Simulation summary

According to DD-r²SCAN, Si on Al's site in wurtzite AlN (P63mc) (net spin 1 μB at charge 0 and 0 μB at charge -1) (remark: one charge is never the lowest (negative U)) has a mass-weighted displacement ΔQ between the charge states (0/-1) of 2.84 amu^½ Å and a largest displacement of an atom between the charge states (0/-1) of 0.46 Å.

According to a collision-limit estimate on ωB97M(2)//PBE0-D3(BJ), the gas-phase reaction Ru(allyl)2(CO)2 → Ru(allyl)(CO)2 + allyl (remark: not checked against measurements; far from the other functionals) has a log10 of an upper bound on the high-pressure rate constant in s⁻¹ (200 °C) of -10.4, a log10 of an upper bound on the high-pressure rate constant in s⁻¹ (300 °C) of -5.0 and a log10 of an upper bound on the high-pressure rate constant in s⁻¹ (400 °C) of -1.2.

At the r²SCAN + T-matrix and Boltzmann transport level, a Si_i center in wurtzite gallium nitride (charge state +4, free-carrier scattering neglected, defect concentration 1 × 10²⁰ cm⁻³, directionally averaged) (remark: this method missed its lab check on dopants that give free carriers; the defect's scattering is probably a little low) shows a lattice thermal conductivity at 200 K of 118 W/(m K), a lattice thermal conductivity at 400 K of 62.1 W/(m K) and a lattice thermal conductivity at 600 K of 45.6 W/(m K).

According to r²SCAN+rVV10//rev-vdW-DF2, the reaction Cu(acac)2* → Cu(CH3C(O)CHC(CH2)O)(acac)* + H* on Al-terminated θ-CuAl2(001) precovered with 15.9 Al per nm² (1.83 nm² cell, acac: acetylacetonate) (remark: the same calculation in rev-vdW-DF2 missed its lab check on clean surfaces' barriers; the clean surface was searched harder than the layer) has an energy of the transition state less that on the clean surface, both relative to the gas of 0.26 eV.

At the RPBE level, the B20 CoSi(001) / 7 atomic planes of Ta-terminated rock-salt TaN(111) / B20 CoSi(001) junction (written from the bottom layer up, lattice-matched with 5:12:5 surface cells, strains up to 2.7%, close-packed rows misoriented by 7° at the lower interface and 7° at the upper) (remark: the same calculation in r2SCAN missed its lab check; an idealized interface) shows a work of adhesion (between the TaN and the upper CoSi) of 3.73 J/m².

At the r2SCAN level, the In_Sn-V_O complex in rutile tin dioxide (P42/mnm) (net charge +1 e) (remark: such values missed their lab check) shows an initial-state O 1s binding-energy shift from the perfect crystal (mean over 2 atoms 3.8 Å from the defect's centre) of 0.71 eV, an initial-state O 1s binding-energy shift from the perfect crystal (one atom 4.1 Å from the defect's centre) of 0.48 eV and an initial-state O 1s binding-energy shift from the perfect crystal (one atom 5.1 Å from the defect's centre) of 0.58 eV.

According to PBE0-D3(BJ) on r²SCAN+rVV10 geometries, the reaction Si-O + HCl → Si-Cl + H-O of one molecule with one Si-O bond in H-free amorphous silicon oxycarbide with 9 at.% C (Si42C10O64 model) (one bond selected for low E_TS, r = 1.65 Å, θ(Si–O–Si) = 92°, nearest neighbors of attacked Si: 3 O and 1 C, of leaving O: 2 Si) (remark: not checked against measurements; the glass is a bond-switching model) has an energy of the molecule beside the bond before it reacts (relative to the free gas and the empty glass) of -0.54 eV.

At the r2SCAN level, a Rh_i center in diamond cubic silicon (net charge -1 e) (remark: such values missed their lab check; one k-point can split like atoms by about 0.3 eV; the frozen core may make Si's shifts 10 to 20% too large) shows an initial-state Si 2p binding-energy shift from the perfect crystal (mean over 3 atoms 4.4 Å from the defect's centre) of -0.30 eV.

According to r²SCAN+rVV10, the reaction O-H* + Hf(NMe2)4 → O-Hf(NMe2)3* + HNMe2 (first ligand exchange) on amorphous HfO2 with 6.7 OH per nm² (1.19 nm² cell) (remark: not checked against measurements; one patch of a glass that a learned potential made) has an adsorption energy before reaction (negative if bound) of -2.19 eV, a reaction energy (from the separated reactants to the separated products) of -2.08 eV, a reaction energy (from the separated reactants to the separated products, at the best site found) of -2.44 eV, a reaction energy (from the separated reactants to the adsorbed products, before desorption) of -3.17 eV and a desorption energy of the gaseous product of 1.08 eV.

At the transition-state theory with Eckart tunneling on ωB97M-V//ωB97X-D3(BJ) level, the gas-phase reaction HCl + Si(NH2)4 → NH3 + SiCl(NH2)3 (second reactant: a molecular model of an amino group; surface modeled: silicon nitride) (remark: not checked against measurements; overstated, as the saddle lies below the reactants) shows a log10 of the reaction probability per collision (100 °C, high-pressure limit) of -1.8, a log10 of the reaction probability per collision (200 °C, high-pressure limit) of -2.3, a log10 of the reaction probability per collision (300 °C, high-pressure limit) of -2.6 and a log10 of the reaction probability per collision (400 °C, high-pressure limit) of -2.8.

At the PBEsol + Boltzmann transport with a constant mean free path level, HfLa3Sb5 (P63/mcm) (r2SCAN lattice parameters and atomic positions) (remark: not checked against measurements; without dispersion, so weakly bound layers or chains may lie too far apart) shows a transverse orbital magnetoresistance Δρ/ρ (averaged over three axes, with field times mean free path at 100 T nm) of 3.0 %, a transverse orbital magnetoresistance Δρ/ρ (averaged over three axes, with field times mean free path at 1000 T nm) of 42 %, a longitudinal orbital magnetoresistance Δρ/ρ (averaged over three axes, with field times mean free path at 100 T nm) of 2.1 % and a longitudinal orbital magnetoresistance Δρ/ρ (averaged over three axes, with field times mean free path at 1000 T nm) of 22 %.

According to r2SCAN, polar orthorhombic (Pca21) HfO2 with Lu on 12.5% of the cation sites and Ta on 12.5% of the cation sites (stress-free, one quasi-random Hf24Lu4Ta4O64 cell, uniform polarization reversal with the polar and spacer layers swapping roles) (remark: not checked against measurements; another path to the same state is lower) has a switching barrier of 47.2 meV per formula unit.